Relaxed structures from a DFT study of Si on Hf's site next to Zr on Hf's site in HfO2 (Pca21)

They can include metastable forms, forms that only their symmetry keeps from distorting, and reference structures, such as a clean host or a free molecule. Many lattices were held, and may come from another functional. Learned potentials proposed many of the starting structures, and made any amorphous part.

A supercell with the defect (46 Hf, 96 O, 1 Si and 1 Zr atoms, charge -1, net moment 1 μB), relaxed in HSE06:
144
Lattice="-5.2461 -10.0602 5.0588 -5.2461 5.0301 -10.1176 5.2461 -5.0301 -10.1176" pbc="T T T"
Hf -0.178 -1.108 -17.766
O -1.396 -4.824 -16.441
O -1.393 0.214 -16.428
O -0.702 -2.154 -15.901
Hf -2.412 -6.154 -15.157
Hf 0.181 -3.829 -15.185
Hf -2.432 -1.164 -15.181
Si -4.873 -8.326 -15.081
O -3.836 -5.202 -13.906
O -1.216 -4.835 -13.919
O -3.827 -0.184 -13.912
O -1.207 0.184 -13.909
O -4.564 -7.824 -13.495
O -1.927 -7.197 -13.379
O -4.548 -2.854 -13.368
O 0.699 -2.851 -13.38
O -1.924 -2.168 -13.368
Zr -2.774 -8.929 -12.66
Hf -5.45 -6.157 -12.624
Hf -0.179 -6.205 -12.642
Hf 2.446 -3.886 -12.649
Hf -2.807 -3.838 -12.634
Hf -0.173 -1.173 -12.647
Hf -2.807 1.187 -12.63
O 3.694 -5.003 -11.511
O -4.042 -10.242 -11.364
O -1.409 -9.883 -11.376
O -4.057 -5.197 -11.378
O 1.14 -5.186 -11.388
O -1.448 -4.855 -11.388
O -4.036 -0.201 -11.383
O -1.403 0.183 -11.392
O -3.366 -7.866 -10.881
O -0.713 -2.177 -10.855
O -5.945 -7.193 -10.849
O -0.728 -7.211 -10.84
O -3.338 -2.855 -10.831
O 1.941 -2.865 -10.828
O -5.957 -2.174 -10.827
O -3.29 2.1 -10.773
Hf -2.446 -11.24 -10.097
Hf -5.076 -8.886 -10.108
Hf 0.187 -8.876 -10.116
Hf -2.467 -6.21 -10.12
Hf 2.815 -6.165 -10.103
Hf 0.153 -3.857 -10.114
Hf -5.083 -3.85 -10.097
Hf -2.453 -1.162 -10.12
Hf -5.066 1.175 -10.094
O -1.203 -9.874 -8.854
O -3.846 -5.22 -8.854
O 1.349 -5.242 -8.865
O -6.474 -4.853 -8.851
O -1.236 -4.841 -8.86
O -1.211 0.177 -8.872
O -3.825 -10.238 -8.848
O 3.915 -4.854 -8.815
O -3.839 -0.208 -8.847
O -6.46 0.163 -8.849
O -1.905 -12.224 -8.264
O -4.526 -7.884 -8.305
O 0.705 -7.9 -8.296
O -7.15 -7.21 -8.323
O -1.917 -7.208 -8.319
O 3.35 -7.237 -8.315
O -4.544 -2.87 -8.295
O 0.714 -2.857 -8.33
O -7.171 -2.187 -8.28
O -1.917 -2.18 -8.325
O -4.543 2.167 -8.291
Hf -0.152 -11.229 -7.603
Hf -2.789 -8.892 -7.572
Hf 2.46 -8.878 -7.586
Hf -5.419 -6.202 -7.579
Hf -0.176 -6.198 -7.593
Hf -8.067 -3.931 -7.583
Hf -2.793 -3.861 -7.585
Hf 2.462 -3.886 -7.62
Hf -5.426 -1.184 -7.575
Hf -0.176 -1.181 -7.6
Hf -2.805 1.18 -7.593
O -9.075 -5.416 -6.458
O 1.232 -10.259 -6.32
O -4.037 -10.247 -6.328
O -1.404 -9.91 -6.322
O -4.006 -5.232 -6.324
O 1.226 -5.223 -6.331
O -6.594 -4.791 -6.315
O -1.397 -4.845 -6.328
O -4.035 -0.184 -6.324
O -1.402 0.187 -6.348
O -3.319 -7.899 -5.772
O 1.922 -7.894 -5.771
O -5.951 -7.195 -5.794
O -0.708 -7.216 -5.789
O -3.337 -2.854 -5.793
O 1.92 -2.867 -5.769
O -5.97 -2.16 -5.757
O -0.704 -2.178 -5.809
O -3.308 2.162 -5.761
O -0.614 -12.191 -5.661
O -8.634 -2.873 -5.704
Hf -5.082 -8.88 -5.067
Hf 0.182 -8.885 -5.059
Hf -7.722 -6.181 -5.067
Hf -2.44 -6.2 -5.052
Hf -5.057 -3.861 -5.059
Hf -2.435 -1.172 -5.056
Hf -2.464 -11.247 -5.029
Hf 0.189 -3.842 -5.042
O -3.838 -10.242 -3.816
O -1.216 -9.85 -3.79
O -3.822 -5.21 -3.794
O -6.432 -4.859 -3.797
O -1.198 -4.859 -3.801
O -3.842 -0.203 -3.799
O -1.212 0.195 -3.833
O -9.033 -5.26 -3.741
O -4.536 -7.89 -3.256
O -1.901 -2.21 -3.305
O -1.94 -12.188 -3.205
O -7.136 -7.221 -3.221
O -1.918 -7.198 -3.246
O -4.548 -2.861 -3.24
O 0.71 -2.854 -3.232
Hf -2.805 -8.88 -2.534
Hf -5.417 -6.214 -2.518
Hf -0.175 -6.196 -2.522
Hf -2.789 -3.842 -2.517
Hf -0.172 -1.136 -2.465
O -4.034 -10.249 -1.301
O -1.418 -9.862 -1.263
O -4.035 -5.217 -1.257
O -1.416 -4.854 -1.263
O -3.331 -7.887 -0.731
O -5.943 -7.19 -0.691
O -3.338 -2.847 -0.726
O -0.691 -2.196 -0.708
Hf -2.457 -11.248 -0.008
Hf -5.074 -8.9 -0.012
Hf -2.448 -6.216 0.018
O -3.843 -10.223 1.194
O -3.84 -5.224 1.269
O -4.535 -7.897 1.828
